DFT results

transition-state theory on r²SCAN+rVV10 predicts that the reaction MoF6 → MoF5* + F* at a full inhibitor layer of trimethoxy(propyl)silane (bound by Si(nPr)(OMe)3 + H* → SiC5H13O2* + CH4O; 2.8 per nm²), less one molecule per cell, on amorphous SiO2 with 4.1×10¹⁴ OH/cm² (1.45 nm² cell, gas at 10 Pa) (remark: not checked against measurements; a product has no bond to the surface, and might desorb; an unconfirmed saddle; one patch of a glass that a learned potential made; the product can fall back, so it assumes a further step that takes 1 s; the slab has a lower form; with estimated vibrations) has a log₁₀ of the net reaction rate per surface site (s⁻¹) at 250 °C, side reactions ignored of -2.5, a log₁₀ of the net reaction rate per surface site (s⁻¹) at 400 °C, side reactions ignored of -4.0 and a log₁₀ of the net reaction rate per surface site (s⁻¹) at 550 °C, side reactions ignored of -5.7.

transition-state theory on r²SCAN+rVV10 predicts that the reaction Mo(C6H6)2 → Mo(C6H6)* + C6H6 on dimerized Si(100)-(2×1) surface saturated with one H atom per dimer atom (1.18 nm² cell, gas at 10 Pa) (remark: this method missed its lab check on sticking probabilities; a lower path may exist; a structure isn't fully relaxed; other bonds change too; the saddle covers only part of the step) has a log₁₀ of the net reaction rate per surface site (s⁻¹) at 150 °C, side reactions ignored of -12.5, a log₁₀ of the net reaction rate per surface site (s⁻¹) at 250 °C, side reactions ignored of -9.9, a log₁₀ of the net reaction rate per surface site (s⁻¹) at 350 °C, side reactions ignored of -8.2 and a log₁₀ of the net reaction rate per surface site (s⁻¹) at 450 °C, side reactions ignored of -6.9.

transition-state theory on r²SCAN+rVV10 gives the reaction [C2H5O]* + Mo(NtBu)2(NMe2)2 → NMe2* + [C2H5O]Mo(NtBu)2(NMe2) (Mo(NtBu)2(NMe2)2 = bis(tert-butylimido)bis(dimethylamido)molybdenum) at a full inhibitor layer of ethanol (bound by EtOH + OH* → C2H5O* + H2O; 5.4 per nm²) on amorphous Al2O3 with 7.2 OH per nm² (1.11 nm² cell, gas at 10 Pa) (remark: not checked against measurements; crowded by its periodic images; from a constrained structure, not a true saddle; in the adsorbed product the ligand only bridges to the surface; one patch of a glass that a learned potential made; the constraint may raise the top; the products lie above the transition state; the slab has a lower form; with estimated vibrations) a log₁₀ of the net reaction rate per surface site (s⁻¹) at 150 °C, side reactions ignored of -18.6, a log₁₀ of the net reaction rate per surface site (s⁻¹) at 250 °C, side reactions ignored of -16.2 and a log₁₀ of the net reaction rate per surface site (s⁻¹) at 350 °C, side reactions ignored of -14.5.

transition-state theory on optB88-vdW//r²SCAN+rVV10 predicts that the reaction phenol → C6H5O* + H* (by C-H scission) on bare W(110) (1.13 nm² cell, gas at 10 Pa) (remark: r2SCAN+rVV10 missed its lab check on sticking probabilities; assumes that the H is carried off; with estimated vibrations) has a log₁₀ of the net reaction rate per surface site (s⁻¹) at 150 °C, side reactions ignored of 3.6, a log₁₀ of the net reaction rate per surface site (s⁻¹) at 250 °C, side reactions ignored of 4.3, a log₁₀ of the net reaction rate per surface site (s⁻¹) at 350 °C, side reactions ignored of 4.3 and a log₁₀ of the net reaction rate per surface site (s⁻¹) at 450 °C, side reactions ignored of 4.3.